ScAlN2 in Pmc2_1 / r2SCAN meta-GGA (remark: signs depend on the cell's orientation) / lattice contribution to the linear electro-optic coefficient r23 -1.25 pm/V / lattice contribution to the linear electro-optic coefficient r13 -1.12 pm/V / lattice contribution to the linear electro-optic coefficient r51 -0.13 pm/V / lattice contribution to the linear electro-optic coefficient r42 -0.07 pm/V / lattice contribution to the linear electro-optic coefficient r33 -0.76 pm/V
CuGaGeS4 in I-4 / r2SCAN meta-GGA (remark: signs depend on the cell's orientation) / lattice contribution to the linear electro-optic coefficient r41 -0.73 pm/V / lattice contribution to the linear electro-optic coefficient r63 -0.81 pm/V / lattice contribution to the linear electro-optic coefficient r13 0.01 pm/V / lattice contribution to the linear electro-optic coefficient r51 0.19 pm/V